Computed values

ωB97M-V//ωB97X-D3(BJ) run on gas-phase ligand exchange Cu(Me-amd) + SiH3N(CH3)2 → Cu(N(CH3)2) + SiH3N(C(CH3)(NCH3))(CH3), Me-amd: N,N'-dimethylacetamidinate (remark: not checked against measurements) finished: heat of reaction ΔH at 298 K = 73.2 kJ mol⁻¹, Gibbs free energy of reaction at 100 °C and 1 bar = 76.1 kJ mol⁻¹, Gibbs free energy of reaction at 200 °C and 1 bar = 77.0 kJ mol⁻¹, Gibbs free energy of reaction at 300 °C and 1 bar = 77.9 kJ mol⁻¹, Gibbs free energy of reaction at 400 °C and 1 bar = 78.8 kJ mol⁻¹
ωB97M-V//PBE0-D3(BJ) run on gas-phase reaction Si2H6 + H2O → SiH2(SiH3)(OH) + H2 finished: heat of reaction at 298 K (ΔH, negative if exothermic) = -62.9 kJ mol⁻¹, reaction free energy at 298 K and 1 bar = -59 kJ mol⁻¹, reaction free energy at 500 K and 1 bar = -57 kJ mol⁻¹, reaction free energy at 700 K and 1 bar = -56 kJ mol⁻¹
PW6B95-D3(BJ)//ωB97X-D3(BJ) run on vapor-phase conversion of BBr₃ and Si₂H₆ into BHBr₂ and SiH₃SiH₂Br by exchange of ligands (remark: not checked against measurements) finished: heat of reaction ΔH at 298 K = -22.7 kJ mol⁻¹
ωB97M-V//ωB97X-D3(BJ) run on the gas-phase silylation Ni(CH2CHCH2)2 + Si2H6 → Ni(CH2CHCH2)(SiH3) + SiH3CH2CHCH2 (remark: not checked against measurements) finished: heat of reaction ΔH at 298 K = 90.9 kJ mol⁻¹, Gibbs free energy of reaction at 100 °C and 1 bar = 70.6 kJ mol⁻¹, Gibbs free energy of reaction at 200 °C and 1 bar = 65.7 kJ mol⁻¹, Gibbs free energy of reaction at 300 °C and 1 bar = 61.0 kJ mol⁻¹, Gibbs free energy of reaction at 400 °C and 1 bar = 56.4 kJ mol⁻¹
CCSD(T)//PBE0-D3(BJ) run on gas-phase reaction TaHI4 → TaI3 + HI (remark: not checked against measurements) finished: heat of reaction at 298 K (ΔH, negative if exothermic) = 239.5 kJ mol⁻¹
r²SCAN-D4//ωB97X-D3(BJ) run on gas-phase metathesis of ZrCl₄ with SiH₃N(CH₃)₂ to form Zr(N(CH₃)₂)Cl₃ and SiH₃Cl (remark: not checked against measurements) finished: heat of reaction ΔH at 298 K = 17.4 kJ mol⁻¹
r²SCAN-D4//PBE0-D3(BJ) run on the gas-phase reaction TeHPh → Te + C6H6 (remark: not checked against measurements; spin-orbit coupling is treated only roughly) finished: heat of reaction at 298 K (ΔH, negative if exothermic) = 69.1 kJ mol⁻¹
rev-vdW-DF2//PBE0-D3(BJ) run on gas-phase reaction cyclo[C(CH3)(SiCl3)CHCHCHCH] → cyclo[C(SiCl3)CHCHCHCH] + CH3 (remark: not checked against measurements) finished: ΔH_rxn at 298 K = 294.9 kJ mol⁻¹
ωB97M(2)//PBE0-D3(BJ) run on gas-phase reaction BiH2(NEt2) → BiH + HNEt2 (remark: not checked against measurements; spin-orbit coupling is treated only roughly) finished: heat of reaction at 298 K (ΔH, negative if exothermic) = -23.4 kJ mol⁻¹
CCSD(T)//ωB97X-D3(BJ) run on gas-phase silylation Cu(Me-amd) + SiH4 → Cu(SiH3) + HMe-amd, HMe-amd: N,N'-dimethylacetamidine, Me-amd: N,N'-dimethylacetamidinate (remark: not checked against measurements) finished: heat of reaction ΔH at 298 K = 5.1 kJ mol⁻¹
ωB97M-V//ωB97X-D3(BJ) (ωB97X-V for some structures) run on gas-phase reaction Ru(C6H6) + Si(NH2)4 → RuH(NHSi(NH2)3)(C6H6), second reactant: a molecular model of an amino group; surface modeled: silicon nitride (remark: not checked against measurements; the new group bends back onto the metal, which a surface may not allow) finished: heat of reaction ΔH at 298 K = -187.6 kJ mol⁻¹, Gibbs free energy of reaction at 100 °C and 1 bar = -119.5 kJ mol⁻¹, Gibbs free energy of reaction at 200 °C and 1 bar = -100.3 kJ mol⁻¹, Gibbs free energy of reaction at 300 °C and 1 bar = -81.0 kJ mol⁻¹, Gibbs free energy of reaction at 400 °C and 1 bar = -61.7 kJ mol⁻¹
PBE0-D3(BJ)//ωB97X-D3(BJ) run on vapor-phase conversion of GaF₃ and Al(C₂H₅)₃ into Ga(C₂H₅)F₂ and Al(C₂H₅)₂F by exchange of ligands (remark: not checked against measurements) finished: heat of reaction ΔH at 298 K = -144.7 kJ mol⁻¹
r²SCAN-D4//PBE0-D3(BJ) run on gas-phase reaction SiCl3CH2CHCH2 → CH2CHCH2 + SiCl3 (remark: not checked against measurements) finished: ΔH_rxn at 298 K = 282.4 kJ mol⁻¹
CCSD(T)//ωB97X-D3(BJ) run on bimolecular gas-phase O-transfer step from Pt(CH₃)₂ + N₂O to PtO(CH₃)₂ + N₂ (remark: the same calculation in ωB97M-V missed its lab check on transition metals' reaction enthalpies) finished: heat of reaction ΔH at 298 K = -118.4 kJ mol⁻¹
rev-vdW-DF2//PBE0-D3(BJ) run on gas-phase reaction SiI3OCH3 → SiHI3 + HCHO (remark: not checked against measurements) finished: ΔH_rxn at 298 K = 182.0 kJ mol⁻¹
rev-vdW-DF2//PBE0-D3(BJ) run on gas-phase reaction WF5 → WF4 + F finished: ΔH_rxn at 298 K = 474.8 kJ mol⁻¹